AM05 predicts that TaNbO5 in Pmc21 (-0.75% uniaxial strain along [010]) (remark: doubtful) has a mean electron mass of 0.72 m_e.

LDA predicts that InZr₂S₃ in P-3m1, #164 (under 0.5 GPa pressure) has a density of states within about 0.2 eV of the Fermi level of 0.455 states/eV per atom.

LDA predicts that MoWNb₂Se₈ in Pmm2, #25 (remark: doubtful: it includes the strain energy of another functional's geometry) has an energy of formation of -0.76 eV/atom.

LAK gives ThO2 in Fm-3m (+1.8% shear strain between [001] and [110]) an energy relative to the unstrained cell of 1.021 meV/atom and a shear stress of 1.222 GPa.

PBEsol predicts that BiPbMnBa in Imm2, #44 (uniaxial [001] strain of +2.4%) has a density of states within about 0.2 eV of the Fermi level of 0.596 states/eV per atom and a largest spin moment on one atom of 3.956 μB.

r²SCAN predicts that CoMnCs₂F₆ in P4/mmm, #123 has a net moment of 0.20 μB/atom. As measured, CoMnCs2F6 (12R, R-3m) has a saturation moment per atom of 0.199 μB.

PBEsol gives CuP₂ in P2₁/c, #14 (uniaxial [010] strain of +0.8%) a mean electron mass of 0.63 m_e.

PBE gives Ga5As4Sb in R3m (-3% biaxial strain in the (10-10) plane, other dimensions held) a mean distance to the nearest neighbour of 2.448 Å, a shortest distance from As to its first shell of neighbours of 2.421 Å and a longest distance from As to its first shell of neighbours of 2.485 Å.